Computed values

Q: What does PBE0-D3(BJ)/SMD//B3LYP-D4 with 12 explicit outer waters give for the dissociation of aqueous [Ce(C<sub>2</sub>H<sub>7</sub>O<sub>7</sub>P<sub>2</sub>)(H<sub>2</sub>O)<sub>6</sub>]²⁺ into [Ce(C<sub>2</sub>H<sub>6</sub>O<sub>7</sub>P<sub>2</sub>)(H<sub>2</sub>O)<sub>6</sub>]⁺ and H⁺ (ligand, in any protonation state: 1-hydroxyethane-1,1-diphosphonate) (remark: the same calculation in ωB97M-V/SMD missed its lab check; the method's mean absolute error on like measurements is 2.2 log units)?
A: The ionisation constant pKa at 25 °C is -1.3.